First-principles data

formula & space group & system & theory & result \\
\hline
CeAu2Ga2 & I4/mmm, tetragonal & - & OFR2 & formation energy per atom -0.6 eV atom⁻¹ \\
β-tungsten carbide & - & same cell size and shape as TaC & GGA-PBEsol & density of states within about 0.2 eV of the Fermi energy 0.566 states/eV per atom \\
SrMoO3 & Imma & +0.8% biaxial strain in the (001) plane & GGA-PBEsol & atomic volume 12 Å³ per atom \\
InAl$_{2}$Sb$_{3}$ & Imm2 & - & LDA & atomic volume 30 Å³ per atom \\